1. BaSe(100) on top of PbSe(100): r2SCAN+rVV10 with HSE06 band edges (remark: this method missed its lab check) CBO (BaSe − PbSe) 1.31 eV
2. BiOF(001) on top of SiGe(110): r2SCAN+rVV10 with HSE06 band edges (remark: this method missed its lab check) CBO (BiOF − SiGe) -0.87 eV
3. Ba₂PdF₆(100) on top of PbS(100): r2SCAN+rVV10 with HSE06 band edges (remark: this method missed its lab check) CBO (Ba₂PdF₆ − PbS) 0.71 eV
4. NbO₂(100) on top of PbSe(110): r2SCAN+rVV10 with HSE06 band edges (remark: this method missed its lab check) CBO (NbO₂ − PbSe) 0.74 eV
5. F-43m GaSb(110) on Pnma SnS(100): r2SCAN+rVV10 with HSE06 band edges (remark: this method missed its lab check) CBO (GaSb − SnS) -0.10 eV
6. CuGaSe₂(110) on top of Bi₂GeO₅(110): r2SCAN+rVV10 with HSE06 band edges (remark: this method missed its lab check) CBO (CuGaSe₂ − Bi₂GeO₅) 0.13 eV
7. AgAlSe₂(101) on top of MgGeAs₂(101), lattice match 2: r2SCAN+rVV10 (remark: this method missed its lab check) CBO (AgAlSe₂ − MgGeAs₂) -0.06 eV
8. SiGe(110) on top of CuAlSe₂(110): r2SCAN+rVV10 with HSE06 band edges (remark: not checked against measurements) CBO (SiGe − CuAlSe₂) -0.17 eV